r²SCAN+rVV10 run on monoclinic AgCd3Cl8 in C2/m finished: formation energy = -1.19 eV per atom
r²SCAN+rVV10 run on tetragonal AgCuHgS4Si in I-4, (001)-oriented surface (remark: may be polar) finished: E_surf = 0.61 J m⁻²
a learned potential run on trigonal Fe7Ni2 in P-3m1 finished: lowest energy to swap two atoms with a machine-learned force field (MLFF-optimized cells, not reoptimized by DFT) = -0.23 eV, MLIP energy of the most stable alternative ordering relative to the crystal (smallest cells, or any cell if clearly below the crystal, relaxed with the MLIP but not DFT) = -17 meV/atom
r²SCAN+rVV10 run on orthorhombic AsBr2Na5Se4 in Amm2, (001)-oriented surface finished: E_surf = 0.32 J m⁻²
derived from displacements and Berry phases for the dielectric response (r²SCAN+U) run on orthorhombic Fe3O8Pa in Cmmm finished: lowest polar transverse optical phonon frequency ωTO = 101 cm⁻¹
G0W0 with spin-orbit coupling run on MgCdZn2S4 in I-42m finished: calculated E_gap = 3.70 eV
derived from AMSET without the carriers' screening of phonons (r²SCAN's bands fitted to HSE06's, with spin-orbit coupling), and from the phonons' Boltzmann equation (r²SCAN+rVV10) run on orthorhombic Mg2N3P in Cmc2_1 finished: p-type zT_max at 900 K with κ_lat extrapolated from 300 K = 0.062
DFT (r2SCAN) run on orthorhombic BaPd5Sn3 in Cmcm finished: net spin moment = 0.00 μ_B/atom
strained cells' stresses (r²SCAN+rVV10) run on Hg2ZnTe2S in Cmc21 finished: longitudinal modulus used as AMSET input = 75 GPa
HSE06+D3 run on Mg2TeI2 in R-3m finished: calculated E_gap = 2.35 eV
r²SCAN+rVV10 run on SrLaBi in I4/mmm finished: ωp,mid/ωp,max (principal values) = 1, solar absorptance of a flat surface = 58 %, luminous transmittance in daylight (10 nm film) = 39 %, negative of the ratio of the real to the imaginary part of the permittivity at 633 nm = 0.00, reflectance at 633 nm = 34 %, polarization-dependent reflectance difference (633 nm) = 11 points
AMSET without the carriers' screening of phonons (r²SCAN's bands fitted to HSE06's, with spin-orbit coupling) run on MgZnS2 in P-4m2 finished: AMSET-calculated electron mobility μe at 900 K = 31 cm² V⁻¹ s⁻¹, AMSET-calculated power factor (PF) at 900 K, maximised over electron concentration = 3.8 μW/(cm K²), n-type Seebeck coefficient S (10¹⁹ cm⁻³, 900 K, AMSET) = -256 μV K⁻¹, maximum figure of merit zT under electron doping at 900 K using an assumed lattice thermal conductivity = 0.27, second-best-axis μn at 900 K computed with AMSET = 32 cm² V⁻¹ s⁻¹, polar optical phonon scattering rate of electrons in the pure crystal at 900 K = 204.4 per ps
G0W0@r²SCAN run on tetragonal AuPd4 in I4/m, start: r²SCAN finished: τe at 2 eV (G₀W₀) = 6.9 fs, electron λ_inel (2 eV, G₀W₀) = 8.9 nm, G0W0 hole lifetime at 2 eV = 1.6 fs, inelastic scattering length of holes at 2 eV in the G0W0 approximation = 0.5 nm, electron λ_inel (5 eV, G₀W₀) = 2.8 nm
DFT (r2SCAN) run on rhombohedral LuOPZn in R-3m finished: density ρ = 7.54 g/cm3, formation energy with respect to competing phases = -9 meV/atom, cohesive energy = 5.01 eV per atom
r²SCAN+rVV10 run on trigonal AgNb2Se4 in P3m1 finished: calculated E_gap = 0.00 eV
DFT (r2SCAN) run on tetragonal C4MoZr4 in I4/m finished: shear modulus G = 140 GPa, modulus of elasticity = 342 GPa